Calculated properties

Within PBE, TiRu3O8 (P2/m, No. 10) (-3% (001) biaxial strain, out-of-plane dimension fixed) is found to have a density of states within about 0.4 eV of the Fermi level of 0.585 states/eV per atom.
Within PBE, InBN2 (R3m, No. 160) (remark: doubtful) is found to have a static dielectric constant of 76.6.